Computed values

crystal; space group; functional; remark; result
CsGdCdO3; #63; r2SCAN meta-GGA; -; "electron effective mass along c 0.46 mₑ; effective mass of electrons along the crystallographic b axis 0.51 mₑ; electron m* (∥ a) 0.54 mₑ"
Ho3Pd2Ga9; Immm; r2SCAN meta-GGA; -; "optical reflectivity R at 450 nm 58 %; optical reflectivity R at 550 nm 61 %; optical reflectivity R at 633 nm 63 %; optical reflectivity R at 650 nm 63 %"
Bi2SbS4I; C2/m; r²SCAN+rVV10; -; "mean atoms-in-molecules (AIM) charge on Bi 1.32 e; mean atoms-in-molecules (AIM) charge on Sb 1.30 e; mean atoms-in-molecules (AIM) charge on S -0.86 e; mean atoms-in-molecules (AIM) charge on I -0.50 e"
FrAsSe3; P21; HSE06 hybrid DFT; -; "calculated min. direct gap 2.15 eV; calculated Eg^SOC 2.05 eV; calculated minimum vertical band gap in the presence of SOC 2.06 eV"
Mg6Ni16As7; Fm-3m; r2SCAN meta-GGA; -; "abs. cross section per particle volume (small sphere in water, 400–700 nm) 19 μm²/μm³; abs. cross section per particle volume (small sphere in water, 700–1350 nm) 6.8 μm²/μm³"
MnRhZn6; #225; r2SCAN meta-GGA; metallic, and in good metals electrons carry most of the heat; "bulk modulus divided by modulus of rigidity 2.36; compressional wave velocity 4.78 km s⁻¹; shear wave velocity 2.49 km s⁻¹; Debye-averaged speed of sound 2.78 km s⁻¹; Debye characteristic temperature 347 K; theoretical minimum κL 0.95 W/m·K"
RhPdP; #129; r2SCAN meta-GGA; -; "imaginary part of the interband dielectric function at 0.5 eV 26; imaginary part of the interband dielectric function at 0.75 eV 27; imaginary part of the interband dielectric function at 1 eV 27; imaginary part of the interband dielectric function at 1.25 eV 28; imaginary part of the interband dielectric function at 1.5 eV 24; imaginary part of the interband dielectric function at 2 eV 21"
LaCr4Se8; #166; r2SCAN meta-GGA; -; formation energy per atom -1.06 eV per atom
BaPdPtGa2; #119; r2SCAN meta-GGA; -; "optical reflectivity R at 450 nm 32 %; optical reflectivity R at 550 nm 59 %; optical reflectivity R at 633 nm 63 %; optical reflectivity R at 650 nm 64 %"
Ca2PdAu6; P-3m1; r2SCAN meta-GGA; -; "Fermi-level DOS projected onto Ca 3d orbitals (per eV per Ca atom) 0.21; Fermi-level DOS projected onto Pd 4d orbitals (per eV per Pd atom) 0.22; Fermi-level DOS projected onto Au 5d orbitals (per eV per Au atom) 0.059"
Ni4PtZn; #65; r2SCAN meta-GGA; -; "shear modulus G 82.6 GPa; Young's modulus E 218 GPa; Poisson's ratio ν 0.32; mass per unit volume 11.6 g/cc; bulk modulus (K) 202 GPa; A^U 0.84"
SrAgBi2; #129; r²SCAN+rVV10; -; "real permittivity ε′ at 633 nm -3.9; imaginary relative permittivity (2nk) at 633 nm 3.1"